DFT results

amorphous Al$_2$O$_3$ with 7.2 OH per 100 Å² of surface, MoO2Cl2 adsorbed on a full inhibitor layer of 1-octanethiol (bound by OctSH + OH* → C8H17S* + H2O; 4.5 per nm²), slab cell with a surface area of 1.11 nm²; optB88-vdW//r²SCAN+rVV10 (remark: not checked against measurements; one patch of a glass that a learned potential made; the slab has a lower form); energy change on adsorption of the intact molecule (negative if bound): -0.51 eV
monoclinic HfO$_2$ (space group P2$_1$/c), C incorporated on the Hf sublattice ($\mathrm{C_{Hf}}$), q = -4, C relaxed off-site to a vacancy–interstitial-like geometry, no electron–phonon scattering, defect density 1e20 cm⁻³; HSE06 (partly with r²SCAN force constants) + T-matrix and Boltzmann transport (remark: the same calculation in r2SCAN missed its lab check on dopants that give free carriers; the host's anharmonic force constants fit less well than usual); avg. phonon-defect scattering rate (ΔM only, f = 1.5 THz): 0.84 ns⁻¹; avg. phonon-defect scattering rate (ΔM only, f = 2 THz): 2.5 ns⁻¹; avg. phonon-defect scattering rate (ΔM only, f = 3 THz): 14 ns⁻¹; avg. phonon-defect scattering rate (ΔM only, f = 4 THz): 38 ns⁻¹; avg. phonon-defect scattering rate (ΔM only, f = 6 THz): 53 ns⁻¹; avg. phonon-defect scattering rate (ΔM only, f = 8 THz): 17 ns⁻¹
D022 TaPd3 (space group I4/mmm); PBEsol + Boltzmann transport (remark: the same calculation in r2SCAN missed its lab check); phonon-limited electrical resistivity along a at 295 K: 8.70 μΩ cm; phonon-limited electrical resistivity along c at 295 K: 11.7 μΩ cm; direction-averaged phonon-limited resistivity at 295 K: 9.50 μΩ cm
GaAs (space group F-43m), ordered alloy with Sb on 1 of 4 As sites, neutral Ga4As3Sb cell of symmetry P-43m, in shear on (111) along [11-2], other stresses relaxed; DFT (r2SCAN); energy increase ΔE relative to the unsheared crystal at 1.4% shear strain: 0.6 meV per atom; energy increase ΔE relative to the unsheared crystal at 3.5% shear strain: 3.2 meV per atom; energy increase ΔE relative to the unsheared crystal at 7% shear strain: 12.4 meV per atom; energy increase ΔE relative to the unsheared crystal at 10.5% shear strain: 27.0 meV per atom; energy increase ΔE relative to the unsheared crystal at 14% shear strain: 46.0 meV per atom; energy increase ΔE relative to the unsheared crystal at 17.5% shear strain: 68.7 meV per atom